DFT results

Calculations on cubic perovskite TiSrO3 (-1.2% uniaxial strain along [110]) with r2SCAN (remark: doubtful) yield a hole effective mass mh* harmonically averaged over directions of 1.140 m_e.
Calculations on ZnBaAsF (#129) (on the lattice of BaZnPF) with PBEsol+D3 yield a calculated direct gap Eg,dir of 0.316 eV.